unmodified niobium (110), ordered monolayer of the phosphonic acid C8H19O3P (R-PO(OH)2 → RPO3H* + ½ H2, R = octyl), 3.72 × 10¹⁴ molecules/cm², 2 per cell; optB88-vdW on rev-vdW-DF2 geometries (remark: not checked against measurements); energy change per molecule on reaction of the gas with the uncoated surface (negative if energy is released): -4.09 eV
unmodified ruthenium (0001), ordered monolayer of the carboxylic acid C7H5F9O2 (R-COOH → RCOO* + ½ H2, R = 1H,1H,2H,2H-perfluorohexyl), 2.65 × 10¹⁴ molecules/cm², 1 per cell; BEEF-vdW on rev-vdW-DF2 geometries (remark: not checked against measurements); energy change per molecule on reaction of the gas with the uncoated surface (negative if energy is released): -1.44 eV; surface work function prior to functionalisation: 5.24 eV
clean ZrN(100) surface, ordered monolayer of the thiol C10H5F17S (R-SH → RS* + ½ H2, R = 1H,1H,2H,2H-perfluorodecyl), 3.18 × 10¹⁴ molecules/cm², 2 per cell; optB88-vdW on rev-vdW-DF2 geometries (remark: not checked against measurements); energy change per molecule on reaction of the gas with the uncoated surface (negative if energy is released): -3.03 eV
unmodified iridium (111), ordered monolayer of the thiol C7H8S (R-SH → RS* + ½ H2, R = benzyl), 3.93 × 10¹⁴ molecules/cm², 2 per cell; optB88-vdW on rev-vdW-DF2 geometries (remark: not checked against measurements; a thicker slab probably binds a little more strongly); energy change per molecule on reaction of the gas with the uncoated surface (negative if energy is released): -2.22 eV